Computed values

Calculations on Li on Ga's site next to Zn on Ga's site in wurtzite GaN in P63mc (in its lowest form at each charge) with r2SCAN meta-GGA (remark: not checked against measurements) yield a V_rel (q = -1, EF = VBM) of 3.1 Å³, a relaxation volume for q = -1, EF at the CBM of -2.6 Å³, a formation energy shift per percent of tensile biaxial (001) strain, q = -1, at EF = EV of -51 meV/%, a strain derivative of the defect formation energy for uniaxial stress along [100] (tensile strain positive), charge state -1, EF at the VBM, minimum over defect orientations of -46 meV/% and an upper limit over orientations of the formation energy vs. tensile strain slope, uniaxial stress along [100], charge -1, Fermi energy at the valence band edge of -3 meV/%. Calculations on a Cu-on-Ga substitution neighboring a Si-on-As substitution in zinc-blende GaAs (most stable geometry for each charge state) with r2SCAN meta-GGA (remark: the pair may not be bound) yield a V_rel (q = -2, EF = VBM) of -5.6 Å³, a relaxation volume for q = -2, EF at the CBM of -41.1 Å³, a formation energy shift per percent of tensile biaxial (001) strain, q = -2, at EF = EV of 29 meV/%, a strain derivative of the defect formation energy for uniaxial stress along [110] (tensile strain positive), charge state -2, EF at the VBM, minimum over defect orientations of -9 meV/% and an upper limit over orientations of the formation energy vs. tensile strain slope, uniaxial stress along [110], charge -2, Fermi energy at the valence band edge of 37 meV/%. Calculations on the H interstitial in NiSi2 in No. 225 (another low-energy configuration, H with 1 neighboring Ni, 1.57 Å from the closest Ni site of the perfect crystal) with r2SCAN meta-GGA (remark: rough, from a coarse k-mesh) yield a V_rel of 6.1 Å³. With r2SCAN meta-GGA, we obtain for a P-on-Si substitution neighboring a Si vacancy in 3C-SiC in No. 216 (at the lowest point of the migration energy curve) (remark: a rival form or path lies close; not checked against measurements) a V_rel (q = 0) of -8.9 Å³. Calculations on an Al-on-Hf substitution neighboring a Ba-on-Hf substitution in monoclinic HfO2 in No. 14 (most stable geometry for each charge state) with HSE06 hybrid DFT (remark: not checked against measurements) yield a V_rel (q = -3, EF = VBM) of 15.4 Å³, a relaxation volume for q = -3, EF at the CBM of 15.2 Å³, a formation energy shift per percent of tensile biaxial (001) strain, q = -3, at EF = EV of -303 meV/% and a strain sensitivity of the charged-state formation energy at the VBM, q = -3, uniaxial tensile stress along [100], signed per unit tensile strain of -215 meV/%. Calculations on a Ge substitutional neighboring a Mg substitutional in diamond (C) (most stable geometry for each charge state) with DD-r2SCAN yield a V_rel (q = -1, EF = VBM) of 19.0 Å³, a relaxation volume for q = -1, EF at the CBM of 18.1 Å³, a minimum dE_f/dε over defect orientations for biaxial tensile strain in the (001) plane, q = -1, EF at the VBM of -1033 meV/%, a maximum dE_f/dε over defect orientations for biaxial tensile strain in the (001) plane, q = -1, EF at the VBM of -908 meV/%, a strain derivative of the defect formation energy for uniaxial stress along [110] (tensile strain positive), charge state -1, EF at the VBM, minimum over defect orientations of -577 meV/% and an upper limit over orientations of the formation energy vs. tensile strain slope, uniaxial stress along [110], charge -1, Fermi energy at the valence band edge of -323 meV/%. Calculations on a Fe-on-Ga substitution neighboring a S-on-O substitution in β-Ga2O3 (most stable geometry for each charge state) with DD-r2SCAN (remark: not checked against measurements) yield a V_rel (q = +2, EF = VBM) of 12.1 Å³ and a relaxation volume for q = +2, EF at the CBM of 26.5 Å³. With r2SCAN meta-GGA, we obtain for the Ga interstitial in wurtzite BeO (at the lowest point of the migration energy curve) (remark: not checked against measurements) a V_rel (q = +3, EF = VBM) of 16.9 Å³ and a relaxation volume for q = +3, EF at the CBM of 40.7 Å³. Calculations on a Ca-on-Al substitution neighboring the H interstitial in α-Al2O3 in No. 167 (most stable geometry for each charge state) with HSE06 hybrid DFT (remark: not checked against measurements) yield a V_rel (q = +1, EF = VBM) of 14.4 Å³ and a relaxation volume for q = +1, EF at the CBM of 22.7 Å³. With HSE06 hybrid DFT, we obtain for a Ta-on-Hf substitution neighboring an Y-on-Zr substitution in ordered Hf0.5Zr0.5O2 in No. 7 (ordered alloy, ground-state structure in each charge state) (remark: not checked against measurements) a V_rel (q = 0) of 3.2 Å³, a strain derivative of the formation energy in charge state 0 under tensile biaxial strain in the (001) plane of -55 meV/% and a ∂E_form/∂ε for [100] uniaxial loading with free lateral relaxation, tensile strain positive, charge 0 of -19 meV/%. Calculations on an Al-on-Sc substitution neighboring a Sc vacancy in bixbyite Sc2O3 (at the lowest point of the migration energy curve) with r2SCAN meta-GGA (remark: a rival form or path lies close; the pair may not be bound; not checked against measurements) yield a V_rel (q = -3, EF = VBM) of 2.2 Å³ and a relaxation volume for q = -3, EF at the CBM of -1.7 Å³. Calculations on a Hf-on-Al substitution neighboring a Li-on-Al substitution in w-AlN (most stable geometry for each charge state) with HSE06 hybrid DFT (remark: not checked against measurements) yield a V_rel (q = -1, EF = VBM) of 9.7 Å³, a relaxation volume for q = -1, EF at the CBM of 2.7 Å³, a formation energy shift per percent of tensile biaxial (001) strain, q = -1, at EF = EV of -439 meV/%, a strain derivative of the defect formation energy for uniaxial stress along [100] (tensile strain positive), charge state -1, EF at the VBM, minimum over defect orientations of -168 meV/% and an upper limit over orientations of the formation energy vs. tensile strain slope, uniaxial stress along [100], charge -1, Fermi energy at the valence band edge of -150 meV/%. Calculations on a C-on-O substitution neighboring the Li interstitial in quartz (SiO2) in No. 154 (most stable geometry for each charge state) with HSE06 hybrid DFT (remark: not checked against measurements) yield a V_rel (q = 0) of 10.3 Å³. Calculations on Ir on Ge's site in diamond-cubic Ge in Fd-3m (in its lowest form at each charge) with HSE06 hybrid DFT (remark: the spin is unsure) yield a V_rel (q = -1, EF = VBM) of -3.7 Å³, a relaxation volume for q = -1, EF at the CBM of -11.8 Å³, a minimum dE_f/dε over defect orientations for biaxial tensile strain in the (001) plane, q = -1, EF at the VBM of -50 meV/%, a maximum dE_f/dε over defect orientations for biaxial tensile strain in the (001) plane, q = -1, EF at the VBM of 58 meV/%, a strain derivative of the defect formation energy for uniaxial stress along [110] (tensile strain positive), charge state -1, EF at the VBM, minimum over defect orientations of -103 meV/% and an upper limit over orientations of the formation energy vs. tensile strain slope, uniaxial stress along [110], charge -1, Fermi energy at the valence band edge of 55 meV/%. With r2SCAN meta-GGA, we obtain for Ti on B's site in BN in F-43m (in its lowest form at each charge) (remark: not checked against measurements) a V_rel (q = 0) of 12.2 Å³, a strain derivative of the formation energy in charge state 0 under tensile biaxial strain in the (001) plane of -469 meV/% and a ∂E_form/∂ε for [110] uniaxial loading with free lateral relaxation, tensile strain positive, charge 0 of -236 meV/%. With HSE06 hybrid DFT, we obtain for a Ga-on-Sb antisite neighboring a Te-on-Sb substitution in zinc-blende GaSb (most stable geometry for each charge state) (remark: not checked against measurements) a V_rel (q = -1, EF = VBM) of -3.8 Å³, a relaxation volume for q = -1, EF at the CBM of -28.4 Å³, a minimum dE_f/dε over defect orientations for biaxial tensile strain in the (001) plane, q = -1, EF at the VBM of 13 meV/%, a maximum dE_f/dε over defect orientations for biaxial tensile strain in the (001) plane, q = -1, EF at the VBM of 18 meV/%, a strain derivative of the defect formation energy for uniaxial stress along [110] (tensile strain positive), charge state -1, EF at the VBM, minimum over defect orientations of 5 meV/% and an upper limit over orientations of the formation energy vs. tensile strain slope, uniaxial stress along [110], charge -1, Fermi energy at the valence band edge of 8 meV/%. Calculations on a vacancy of S next to a vacancy of Zn in zinc-blende ZnS in F-43m (in its lowest form at each charge) with DD-r2SCAN (remark: not checked against measurements) yield a V_rel (q = 0) of 3.9 Å³, a strain derivative of the formation energy in charge state 0 under tensile biaxial strain in the (001) plane of -16 meV/%, a strain sensitivity of the defect formation energy under [110] uniaxial tensile stress, signed minimum over orientations (q = 0) of -16 meV/% and a strain derivative of the defect formation energy for uniaxial stress along [110] (tensile strain positive), charge state 0, maximum over defect orientations of 0 meV/%. With DD-r2SCAN, we obtain for a N-on-O substitution neighboring a Si-on-Y substitution in cubic Y2O3 (most stable geometry for each charge state) (remark: not checked against measurements) a V_rel (q = -2, EF = VBM) of 2.4 Å³, a relaxation volume for q = -2, EF at the CBM of -6.9 Å³, a minimum dE_f/dε over defect orientations for biaxial tensile strain in the (001) plane, q = -2, EF at the VBM of -35 meV/%, a maximum dE_f/dε over defect orientations for biaxial tensile strain in the (001) plane, q = -2, EF at the VBM of -10 meV/%, a strain derivative of the defect formation energy for uniaxial stress along [110] (tensile strain positive), charge state -2, EF at the VBM, minimum over defect orientations of -81 meV/% and an upper limit over orientations of the formation energy vs. tensile strain slope, uniaxial stress along [110], charge -2, Fermi energy at the valence band edge of 64 meV/%. Calculations on interstitial Ar (Ar_i) diffusion in TiAlN2 in No. 141 (kick-out geometry at rest (Ar replaces N, which is ejected), at the highest saddle point of 3D diffusion, nearest neighbours 2 Al + 4 N + 2 Ti, N host atoms relaxed off their sites) with r2SCAN meta-GGA (remark: rough, from a coarse k-mesh) yield a V_rel of 27.9 Å³. With r2SCAN meta-GGA, we obtain for N on O's site next to Sc on Mg's site in MgO in Fm-3m (in its lowest form at each charge) (remark: not checked against measurements) a V_rel (q = +1, EF = VBM) of 7.6 Å³ and a relaxation volume for q = +1, EF at the CBM of 17.4 Å³. Calculations on an Al substitutional neighboring a Se substitutional in diamond cubic Si (most stable geometry for each charge state) with DD-r2SCAN yield a V_rel (q = +1, EF = VBM) of 9.3 Å³, a relaxation volume for q = +1, EF at the CBM of 6.6 Å³, a formation energy shift per percent of tensile biaxial (001) strain, q = +1, at EF = EV of -73 meV/%, a strain derivative of the defect formation energy for uniaxial stress along [110] (tensile strain positive), charge state +1, EF at the VBM, minimum over defect orientations of -39 meV/% and an upper limit over orientations of the formation energy vs. tensile strain slope, uniaxial stress along [110], charge +1, Fermi energy at the valence band edge of -29 meV/%. With HSE06 hybrid DFT, we obtain for a C-on-O substitution neighboring a Ti-on-In substitution in c-In2O3 (most stable geometry for each charge state) (remark: not checked against measurements) a V_rel (q = +1, EF = VBM) of -2.8 Å³, a relaxation volume for q = +1, EF at the CBM of 3.1 Å³, a minimum dE_f/dε over defect orientations for biaxial tensile strain in the (001) plane, q = +1, EF at the VBM of -21 meV/%, a maximum dE_f/dε over defect orientations for biaxial tensile strain in the (001) plane, q = +1, EF at the VBM of 95 meV/%, a strain derivative of the defect formation energy for uniaxial stress along [110] (tensile strain positive), charge state +1, EF at the VBM, minimum over defect orientations of -26 meV/% and an upper limit over orientations of the formation energy vs. tensile strain slope, uniaxial stress along [110], charge +1, Fermi energy at the valence band edge of 59 meV/%. With r2SCAN meta-GGA, we obtain for a N-on-O substitution neighboring a La vacancy in rhombohedral perovskite LaAlO3 (most stable geometry for each charge state) (remark: rough, as the host's stress is far from linear; not checked against measurements) a V_rel (q = -3, EF = VBM) of 2.6 Å³ and a relaxation volume for q = -3, EF at the CBM of 5.4 Å³. Calculations on a Sc-on-Zr substitution neighboring a Ta-on-Zr substitution in m-ZrO2 (most stable geometry for each charge state) with HSEsol (remark: not checked against measurements) yield a V_rel (q = +1, EF = VBM) of -6.2 Å³ and a relaxation volume for q = +1, EF at the CBM of -5.2 Å³.